According to r2SCAN+rVV10, monoclinic Cs<sub>2</sub>Cu<sub>2</sub>Br<sub>5</sub> (C2/m) has a NN Cu–Br separation of 2.37 Å and a NN Cs–Cu separation of 3.64 Å.
According to r2SCAN+U+rVV10, tetragonal Cs<sub>2</sub>CuFeBr<sub>6</sub> (I4/mmm) has a NN Cu–Br separation of 2.48 Å, a NN Fe–Br separation of 2.57 Å and a NN Cs–Br separation of 3.70 Å.
According to r2SCAN+rVV10, trigonal InCrTe<sub>2</sub> (P-3m1) has a NN Cr–Te separation of 2.78 Å and a NN In–Te separation of 3.32 Å.
At the DFT (r2SCAN) level, hexagonal Ti<sub>4</sub>SnC<sub>2</sub>As (P-6m2) shows a NN Ti–C separation of 2.14 Å, a NN Ti–As separation of 2.60 Å and a NN Ti–Sn separation of 2.96 Å.
At the DFT (r2SCAN) level, tetragonal Mg<sub>5</sub>PdPb (P4/mmm) shows a NN Mg–Pd separation of 2.71 Å, a distance between nearest magnesium atoms of 2.90 Å and a NN Mg–Pb separation of 3.15 Å.
According to DFT (r2SCAN), orthorhombic Ca<sub>3</sub>Au<sub>3</sub>Zn<sub>8</sub> (Immm) has a distance between nearest zinc atoms of 2.60 Å, a NN Au–Zn separation of 2.62 Å and a NN Ca–Zn separation of 3.04 Å.
At the DFT (r2SCAN) level, rhombohedral Ag<sub>6</sub>TaF<sub>12</sub> (R-3) shows a NN Ta–F separation of 1.91 Å and a NN Ag–F separation of 2.21 Å.
According to DFT (r2SCAN), monoclinic Ti<sub>4</sub>RuS<sub>8</sub> (C2/m) has a NN Ti–S separation of 2.38 Å and a NN Ru–S separation of 2.39 Å.